Computed values

Crystal & Space group & Method & Remark & Formation energy [eV/atom] \\
\hline
IrPZr & Pnma & r²SCAN & - & -1.26 \\
LaIrRhSnP & P4/nmm & HSE06 & doubtful: it includes the strain energy of another functional's geometry & -1.08 \\